r2SCAN with spin–orbit coupling predicts that 6-manganese tetraphosphide in P-1, No. 2 (remark: The undoped crystal's own electrons and holes change the coefficient by 10 μV/K or more up to 10¹⁸ per cm³ at 600 K and up to 10¹⁹ at 900 K, and the second set's often at heavier doping and lower temperature too. Those values hang on the gap, and on giving electrons and holes the same relaxation time. r2SCAN usually makes a gap too narrow) has an undoped conductivity-to-relaxation-time ratio in the third most conductive principal direction at 300 K of 2e-06 ×10¹⁸ per Ω m s and an undoped conductivity-to-relaxation-time ratio in the third most conductive principal direction at 600 K of 0.0039 ×10¹⁸ per Ω m s. HSE06 predicts that As on In's site in luzonite-type In3GaAs4 in P-43m (remark: further charges may be stable) has a transition level ε(+2/+1) measured from the VBM of 0.44 eV and a transition level ε(+2/+1) measured down from the CBM of 0.14 eV.